amorphous InGaZnO_x (In/Ga/Zn molar ratio 2/1/1), O atom (bonded to 1 In, 1 Ga and 1 Zn at 1.86 to 2.15 Å), defect-free, melt-quenched sample 8 by HSE06 on r²SCAN geometries (remark: such values missed their lab check; a learned potential made the glass; the sign means little, as η is near 1) -> ¹⁷O quadrupole coupling constant (C_Q) 5.77 MHz
amorphous In-Zn oxide (In:Zn = 5:1), O atom (bonded to 4 In; 2.50 Å from the defect) at an O vacancy with one H 2.8 Å away (charge -1; as H on metal; the missing O was bonded to 3 In; the metals nearest to the vacant site are In at 1.5 Å, In at 1.9 Å, In at 2.3 Å, In at 2.8 Å and In at 3.4 Å) by LAK on r²SCAN geometries (remark: such values missed their lab check; a learned potential made the glass; metals trap two of the electrons, and in HSE06 such forms are almost never as stable as charge +1) -> ¹⁷O quadrupole coupling constant (C_Q) -1.75 MHz
amorphous oxide of Ga and Zn in the atomic ratio 2:1, O atom (bonded to 2 Ga and 1 Zn at 1.81 to 1.98 Å), defect-free, melt-quenched sample 4 by HSE06 on r²SCAN geometries (remark: such values missed their lab check; a learned potential made the glass) -> ¹⁷O quadrupole coupling constant (C_Q) 5.31 MHz
amorphous oxide of In and Ga in the atomic ratio 1:2, O atom (bonded to 1 In and 2 Ga; 2.88 Å from the defect) at interstitial H (charge -1; as H on metal; nearest metals Ga at 1.8 Å, In at 2.1 Å, In at 2.4 Å, In at 3.3 Å and Ga at 3.5 Å) by LAK on r²SCAN geometries (remark: such values missed their lab check; a learned potential made the glass; usually not the lowest form at this charge; includes a lasting rearrangement of the glass) -> ¹⁷O quadrupole coupling constant (C_Q) 3.39 MHz